DFT results

r²SCAN gives Sc<sub>3</sub>CSbN (P-3m1) an average net Bader charge per Sc atom of 1.69 e, an average net Bader charge per C atom of -2.14 e, an average net Bader charge per Sb atom of -0.95 e and an average net Bader charge per N atom of -1.98 e.
r²SCAN predicts that FeNi4Ga (C2/m) has a ΔH<sub>f</sub> of -0.15 eV per atom.
r²SCAN predicts that Ag<sub>3</sub>ClF<sub>4</sub> (Cc) has a cell volume per atom of 16.9 Å^3/atom.
r²SCAN predicts that YMgPtCu (F-43m) has an Y 4d projected DOS at the Fermi level (states/eV per Y atom) of 1.03, a Pt 5d projected DOS at the Fermi level (states/eV per Pt atom) of 0.20 and a Cu 3d projected DOS at the Fermi level (states/eV per Cu atom) of 0.086.
r2SCAN+rVV10 shifted to the HSE06 gap predicts that Rb3N2F9 (P321) has a photon energy hν at the 1 per micron onset of direct absorption of 6.14 eV, a calculated absorption threshold measured from the band-gap energy of 0.12 eV, a photon energy hν at the 10 per micron onset of direct absorption of 6.38 eV, a 589 nm absorption coefficient due to k-conserving transitions of 0.00 per μm and an ideal solar conversion efficiency of a 0.5 micron thick PV cell without phonon-assisted absorption of 0.0 %.
r²SCAN gives CuGa<sub>5</sub>S<sub>8</sub> (C2) an elastic stiffness constant C<sub>44</sub> of 43.7 GPa, an elastic stiffness constant C<sub>55</sub> of 19.4 GPa, an elastic stiffness constant C<sub>66</sub> of 44.0 GPa, an elastic stiffness constant C<sub>15</sub> of 0.3 GPa, an elastic stiffness constant C<sub>25</sub> of 0.0 GPa and an elastic stiffness constant C<sub>35</sub> of -0.2 GPa.
r²SCAN predicts that CaZn<sub>4</sub> (I4/mmm) has a N(E<sub>F</sub>) of 0.46 per eV per atom.
r2SCAN+rVV10 gives half-Heusler CePtBi a conduction-band effective mass of 0.19 m_e.